At the r²SCAN level, zinc blende GaN with Ca on 12.5% of the cation sites and Ge on 12.5% of the cation sites (stress-free, one quasi-random Ga36Ca6Ge6N48 cell) (remark: the same calculation in HSE06 missed its lab check) shows a calculated band gap (counting any defect levels) of 1.44 eV.
At the HSE06 level, tetragonal (P42/nmc) HfO2 with Ag on 6.25% of the cation sites and compensating vacancies on 4.69% of the O sites (stress-free, one quasi-random Hf30Ag2O61 cell) (remark: not checked against measurements; the tetragonal cell is distorted, and is tetragonal only on average) shows a calculated band gap (counting any defect levels) of 4.34 eV.
According to HSE06 on r2SCAN+rVV10 geometries, the polar Pca2₁ phase of HfO₂ with 12.5 cat.% Al and 6.25 cat.% W (cell relaxed to zero stress, single Hf₂₆Al₄W₂O₆₄ SQS, all units switched together via the tetragonal structure) (remark: the tetragonal structure is distorted) has a calculated band gap (at the transition state) of 4.03 eV.
According to HSE06 on r2SCAN+rVV10 geometries, the AbA–BcB stacking of bilayer WSSe with its S-W-Se sheets in S-to-S contact (under +4% biaxial strain, stacking listed bottom to top, anions in uppercase) (remark: not checked against measurements) has a calculated band gap of 0.76 eV.
At the LDA level, an α-In2Se3-type monolayer of Al2S2Se (S-Al-S-Al-Se from the bottom) (relaxed from a polar start, fourfold metal below and sixfold above) (remark: not checked against measurements) shows a calculated band gap of 0.94 eV.
At the HSE06 on r2SCAN+rVV10 geometries level, the tetragonal P42/nmc phase of Hf₀.₅Zr₀.₅O₂ with La (6.25% of cation sites) and Ce (3.12% of cation sites), charge-balanced by vacancies on 1.56% of the O sublattice (relaxed lattice parameters and positions (zero stress), one Zr₁₅Hf₁₄La₂CeO₆₃ SQS, no configurational averaging) (remark: not checked against measurements) shows a calculated band gap (counting any defect levels) of 3.80 eV.
According to PBEsol, tetragonal P42/nmc ZrO₂ with Tb substituting 18.8% of the cation sites and charge-compensating vacancies on 4.69% of the O sites (relaxed lattice parameters and positions (zero stress), one Zr₂₆Tb₆O₆₁ SQS, no configurational averaging) (remark: not checked against measurements; nearer to cubic than to tetragonal; 4f levels left out) has a calculated band gap (counting any defect levels) of 3.77 eV.
At the HSE06 on r2SCAN+rVV10 geometries level, HfO₂:In (Pca2₁, 6.25% cation-site substitution, 1.56% of O sites vacant for charge balance) ((111) film, -2% biaxial strain, Hf₃₀In₂O₆₃ SQS cell, homogeneous polarization switching via the tetragonal phase) (remark: the tetragonal structure is distorted) shows a calculated band gap (at the transition state) of 4.85 eV.